DFT results

With PBEsol on HSE06 geometries, we obtain for Fe on Ga's site next to interstitial Be in wurtzite GaN [P63mc] (charge +2, spin 5/2, about Cs symmetry, nucleus: N with 1 Fe at 1.95 Å and 3 Ga at 1.95 to 1.96 Å, 1.95 Å from the atom with the most spin, mean of 2 alike) a ¹⁴N isotropic hyperfine coupling constant of 4.10 MHz, a ¹⁴N dipolar HFCC A_dip (A∥ = A_iso + 2A_dip) of 0.98 MHz, a quadrupolar coupling constant CQ for nitrogen-14 of -0.58 MHz and a ∫(ρ↑ − ρ↓) dV over the atom's Voronoi cell of 0.219 electrons. Calculations on Tc on Al's site in wurtzite AlN [P63mc] (charge +2, spin 1, about C3v symmetry, nucleus: N with 1 Tc at 1.89 Å and 3 Al at 1.95 to 1.97 Å, 1.89 Å from the atom with the most spin, mean of 3 alike) with r2SCAN on HSE06 geometries (remark: in a test radical the isotropic part was over 25% off the all-electron value) yield a ¹⁴N isotropic hyperfine coupling constant of 1.21 MHz and a ¹⁴N dipolar HFCC A_dip (A∥ = A_iso + 2A_dip) of -1.65 MHz. With r2SCAN on HSE06 geometries, we obtain for the B_N defect in c-BN (charge +3, spin 1/2, about C1 symmetry, nucleus: N with 5 B at 1.58 to 1.71 Å, 1.7 Å from the atom with the most spin) (remark: this charge is never the stable one; in a test radical the isotropic part was over 25% off the all-electron value) a ¹⁴N isotropic hyperfine coupling constant of 9.19 MHz and a ¹⁴N dipolar HFCC A_dip (A∥ = A_iso + 2A_dip) of 2.46 MHz. Calculations on N on O's site next to a vacancy of Y in cubic Y2O3 [Ia-3] (charge -3, spin 1/2, on the Y site with 6 O at a mean 2.28 Å, about C1 symmetry, nucleus: N with 3 Y at 2.22 to 2.31 Å, part of the defect and with the most spin) with DD-PBE0 on HSE06 geometries yield a ¹⁴N isotropic hyperfine coupling constant of 17.0 MHz, a ¹⁴N dipolar HFCC A_dip (A∥ = A_iso + 2A_dip) of 36.0 MHz, a quadrupolar coupling constant CQ for nitrogen-14 of 6.81 MHz and a ∫(ρ↑ − ρ↓) dV over the atom's Voronoi cell of 0.908 electrons. Calculations on vanadium (V, which isn't a vacancy) on Si's site in beta-Si3N4 [P63/m] (charge 0, spin 1/2, about Cs symmetry, nucleus: N with 3 Si at 1.73 to 1.74 Å, 4.22 Å from the atom with the most spin, mean of 2 alike) with DFT-HSE06 yield a ¹⁴N isotropic hyperfine coupling constant of 0.72 MHz, a ¹⁴N dipolar HFCC A_dip (A∥ = A_iso + 2A_dip) of 0.12 MHz, a quadrupolar coupling constant CQ for nitrogen-14 of -2.33 MHz, a η_EFG of 0.14 and a ∫(ρ↑ − ρ↓) dV over the atom's Voronoi cell of 0.001 electrons. With PBEsol on HSE06 geometries, we obtain for the N_O-N_O associate in ordered Hf0.5Zr0.5O2 [Pc] (polar orthorhombic phase, Hf and Zr in alternate (001) planes, charge +1, spin 1/2, on the O site with 1 Hf and 2 Zr at a mean 2.11 Å and the O site with 1 Hf and 2 Zr at a mean 2.11 Å, about C1 symmetry, nucleus: N with 1 N at 1.36 Å, 1 Zr at 2.06 Å and 1 Hf at 2.16 Å, part of the defect and with the most spin) a ¹⁴N isotropic hyperfine coupling constant of 11.0 MHz, a ¹⁴N dipolar HFCC A_dip (A∥ = A_iso + 2A_dip) of 24.1 MHz, a quadrupolar coupling constant CQ for nitrogen-14 of -4.08 MHz and a ∫(ρ↑ − ρ↓) dV over the atom's Voronoi cell of 0.493 electrons.